Computed values

When a free-standing (100) slab of tetragonal (P42/nmc) Hf$_{0.5}$Zr$_{0.5}$O$_{2}$ with 8 cation layers (1 H$_{2}$O adsorbed on each side of the slab per 37 Å² cell, Hf and Zr on alternating planes, indexed to a 3.6 × 3.6 × 5.2 Å bulk cell) is calculated with LDA on r2SCAN+rVV10 geometries (remark: the same calculation in r2SCAN+rVV10 missed its lab check; it may have no barrier to the lower form; rough, as the bare film leaves this phase; only metastable), the adsorption energy per H$_{2}$O relative to the bare film (negative if favorable) is -1.704 eV.